Calculations on Sc4NbC4 (C2/m) with r²SCAN yield a density of 4.27 g/cm³, an energy above competing phases of 27 meV/atom, a cohesive energy of 6.56 eV/atom and a states at Fermi level of 0.13 per eV per atom.

Calculations on the (100) FeCoSi₂ surface (P2₁) with RPBE yield an adsorption energy of H by RPBE of -0.15 eV.

Calculations on the (114) Y₃Si₄ surface (Cmcm) with r2SCAN+rVV10 yield a work function of 3.56 eV.

With r2SCAN+rVV10, we obtain for CaSnF₆ (P3̄1c) a calculated band gap of 6.55 eV.

With r2SCAN+U, we obtain for Ca7BeMn8Te8O48 (P1) a bulk modulus of 113 GPa.

Calculations on ilmenite-type TiSnO₃ (R3̄) with HSE06 yield a calculated least direct gap of 2.65 eV.

With r²SCAN, we obtain for Mg2AuO2Cl (R-3m) a bulk modulus of 93 GPa.

Calculations on Mg₃₁SnTe₂₄S₈ (Cmm2) with HSEsol yield a volume of 30.2 Å³/atom.

Calculations on AgBi₈Sc₇(BO₃)₁₆ (P1̄) with r²SCAN yield a shear modulus of 60 GPa and a Young's modulus of 157 GPa.

With r2SCAN+rVV10, we obtain for monoclinic gallium(III) sulfide (Cc) a shear modulus of 28 GPa and a Young's modulus of 69 GPa.

Calculations on the (111) surface of tricalcium phosphate (Ca₃(PO₄)₂) (P2₁/c) with r²SCAN yield a surface energy of 0.71 J/m2.

With r²SCAN, we obtain for Cu₂Ni₂Te₅Se (Pmmn) a magnetic moment of 0.00 μB/atom.

With r²SCAN, we obtain for the (001) Bi₃TaO₇ surface (C222₁) a surface energy of 0.58 J/m2.

Calculations on the (001) Hf₁₁Au₆N₆ surface (Pmmn) with r²SCAN (remark: on (001), next to Au) yield a barrier to splitting adsorbed H2O in r2SCAN of 1.56 eV, a barrier to splitting gaseous H2O in r2SCAN of 1.19 eV, an energy of H2O's fragments side by side in r2SCAN of 0.63 eV and a transition-state energy for splitting H2O in r2SCAN of 1.19 eV.

Calculations on Ti₉O₁₇ (C2/m) with r²SCAN yield a density of 3.95 g/cm³, an energy above competing phases of 34 meV/atom, a cohesive energy of 6.75 eV/atom and a states at Fermi level of 0.13 per eV per atom.

With r²SCAN, we obtain for ThRu₃ (R3̄m) a volume of 17.8 Å³/atom.

Calculations on Mg₃RuI₈ (P3̄m1) with HSE06+D3 yield a formation energy of -0.96 eV/atom.

Calculations on BiFeO4 (I41md) with r2SCAN+U+rVV10 yield a magnetic moment of 0.00 μB/atom.

With r²SCAN, we obtain for CaMg₂Ni₉ (R3̄m) a shear modulus of 68 GPa and a Young's modulus of 176 GPa.

With r²SCAN, we obtain for Mg₃Hf₃Ni₁₅Si₇ (R3m) a magnetic moment of 0.00 μB/atom.

With r²SCAN, we obtain for A-type yttria a calculated least direct gap of 5.20 eV. In the lab, Y2O3 (Ia-3) shows a band gap of 5.6 eV (approximate value).

Calculations on D022 tantalum trialuminide with r²SCAN yield an energy of the cheapest swap of two unlike atoms of 3.62 eV.

With r²SCAN, we obtain for NaCo2PtGeO8 (C2/m) a formation energy of -1.31 eV/atom.

With a learned potential, on a structure that the potential relaxed and DFT didn't, we obtain for Hf₆Ge₁₁ (P1) a volume by a learned potential, on a structure that it relaxed and DFT didn't of 18.33 Å³ per atom, a formation energy by a learned potential, on a structure that it relaxed and DFT didn't of -0.486 eV per atom and an energy above rivals by a learned potential, on a structure that it relaxed and DFT didn't of 76 meV per atom.